Simulation summary

According to phonons alone in PBEsol, at 300 K, D022 VNi3 [I4/mmm] has an electron λ$_{mfp}$(300 K) of 9.2 nm.

According to r2SCAN meta-GGA, RbCaLu(CN$_{2}$)F$_{4}$ [Pnma, No. 62] has a total magnetic moment per atom of 0.00 μ_B/atom.

According to r2SCAN meta-GGA, VPd$_{2}$ [Immm, No. 71] has a maximum local magnetic moment of 1.56 Bohr magnetons, a magnetization of 0.00 T, an absolute DOS spin polarization at E$_{F}$ of 0.0 % and a lowest energy among non-FM spin configurations, referenced to FM of -119 meV per magnetic atom.

According to r2SCAN meta-GGA, CaZnBeN2 [P3m1] has an electron DOS mass of 1.07 mₑ, an effective electron mass m$_{n}$* in the direction of lowest mass of 0.42 mₑ, an electron effective mass in the heaviest direction of 1.55 mₑ, an energy of the next band above the CBM at the same k-point, relative to the CBM of 1.86 eV, a valence-band DOS effective mass of 1.35 mₑ and an effective hole mass m$_{h}$* along the direction of smallest mass of 0.52 mₑ.

At the r2SCAN+rVV10 level, TiIn$_{12}$N$_{2}$ [P$\bar{3}$m1, No. 164] shows a total magnetic moment per atom of 0.00 μ_B/atom.

At the r2SCAN meta-GGA level, CaAuGa [Pnma] shows a total magnetic moment per atom of 0.00 μ_B/atom.

At the r2SCAN meta-GGA level, monoclinic CrS shows a ρ of 4.18 g/cc, a formation energy with respect to competing phases of 18 meV per atom and a cohesive energy of 4.10 eV/atom. In the lab, it shows a density of 4.09 g/cm³ (monoclinic, theoretical density). In the lab, CrS (phase not stated) shows a cohesive energy of 824 kJ/mol (heats of formation).

At the r2SCAN meta-GGA level, Y$_{2}$Ir [Pbcm, No. 57] shows a total magnetic moment per atom of 0.00 μ_B/atom.

At the the Bethe-Salpeter equation (on r2SCAN's bands) level, Li$_{4}$Mg$_{3}$In$_{4}$Cl$_{14}$ [Cmmm, No. 65] shows a BSE binding energy of the lowest singlet exciton of 0.571 eV, an energy of the first bright exciton relative to the lowest singlet exciton of 0.000 meV, an offset above S$_{1}$ of the lowest singlet exciton that is not optically dark of 0.000 meV, a total oscillator strength f$_{tot}$ of the first bright exciton of 0.61 per nm³ and an oscillator strength of the first bright exciton along its strongest polarization direction of 1.8 per nm³.

According to self-consistent phonons (a learned potential corrected by PBEsol, on DFT's structure as the potential relaxed it when warm), LiRaI$_{3}$ [Cmcm, No. 63] (temperature: 300) has a lowest static phonon frequency in the supercell at 300 K from SCPH with a PBEsol-corrected machine-learning potential of 15 cm-1, a static SCPH frequency of the lowest cell-doubling mode at 300 K with a PBEsol-corrected potential of 15 cm-1, a lowest static ω$_{opt}$(Γ) (SCPH, 300 K, PBEsol-corrected potential) of 24 cm-1, a static SCPH frequency of the lowest Γ-point optical mode (when that mode is polar) at 300 K with a PBEsol-corrected potential of 24 cm-1, an anharmonicity measure σ^A at 300 K (SCPH, structure relaxed with a PBEsol-corrected MLIP) of 0.44 and a SCPH volume V at T = 300 K using an interatomic potential corrected to PBEsol of 37.34 Å³ per atom.

According to DFT (PBEsol), RbGeCl$_{3}$ [R3m, No. 160] has an enthalpy of formation of -1.36 eV/atom.

According to r2SCAN+rVV10, anti-PbCl2-type Cs$_{2}$Se has a hole effective mass in the heaviest direction of 4.24 mₑ, a VB1–VB2 splitting at the VBM of 0.06 eV, a smallest vertical gap to the next band up among states near the conduction band edge of 0.32 eV and a minimum splitting between the top two valence bands near the VBM of 0.00 eV.

According to HSE06 hybrid DFT, Lu$_{2}$O$_{2}$Se [P$\bar{3}$m1, No. 164] has a theoretical smallest direct band-gap energy E$_{g}$,dir of 3.08 eV and a ρ of 9.37 g/cc.

According to r2SCAN meta-GGA, CaPtP [P$\bar{6}$m2, No. 187] has a flat-surface absorptance averaged over the solar spectrum of 46 %, a Q$_{LSP}$ (−ε′/ε″) at 800 nm of 0.54, a spectral reflectance at 800 nm of 56 %, a daylight transmittance at a film thickness of 10 nm of 58 % and a variation of reflectance R with polarisation at 800 nm of 54 points.

At the r2SCAN meta-GGA level, Na$_{2}$W$_{2}$O$_{7}$ [Cmce, No. 64] shows a theoretical VBM–CBM gap of 4.35 eV.

At the r2SCAN+rVV10 level, ClO2F7 [C2] shows an average volume per atom of 13.7 Å³ per atom.